DFT results

We ran transition-state theory on r2SCAN+rVV10 on the reaction O-Ni(dmamp)* + H2O → O-Ni(OH)* + Hdmamp (co-reactant's ligand exchange; following O-H* + Ni(dmamp)2 → O-Ni(dmamp)* + Hdmamp; the grafted Ni is bonded to one O and one OH of the surface; dmamp = 1-dimethylamino-2-methyl-2-propoxo) on hydroxylated α-cristobalite SiO$_{2}$(101) with 4.9 single silanols per nm² (1.63 nm² surface cell) (remark: this method missed its lab check on barriers; a lower path may exist; a spin crossing wasn't calculated; its electronic state is in doubt; the products lie above the transition state; the reference surface isn't in its lowest form; the reference surface relaxed to a lower form) and found that its base-10 logarithm of the per-site rate (s⁻¹, per free site) of barrier crossing from the gas at 1 Torr and 100 °C is 2.4, its base-10 logarithm of the per-site rate (s⁻¹, per free site) of barrier crossing from the gas at 1 Torr and 200 °C is 2.2, its base-10 logarithm of the per-site rate (s⁻¹, per free site) of barrier crossing from the gas at 1 Torr and 300 °C is 2.1 and its base-10 logarithm of the per-site rate (s⁻¹, per free site) of barrier crossing from the gas at 1 Torr and 400 °C is 2.0.

When the etch step (*Si)3Si(CH3) + H2O(g) → (*Si)2Si(CH3)(OH) + *SiH (H2O breaking the Si-Si back bond) on H-terminated Si(111) (one H per surface Si atom) (1.15 nm² surface cell) is calculated with transition-state theory on rev-vdW-DF2//r2SCAN+rVV10 (remark: r2SCAN+rVV10 missed its lab check on barriers), the log10 reaction rate (s⁻¹ per free site, from gas, 1 Torr, 25 °C) is -29.7, the log10 reaction rate (s⁻¹ per free site, from gas, 1 Torr, 250 °C) is -16.2, the log10 reaction rate (s⁻¹ per free site, from gas, 1 Torr, 600 °C) is -8.8 and the log₁₀[k(25 °C)/s⁻¹] for reaction from the adsorbed complex is -23.9.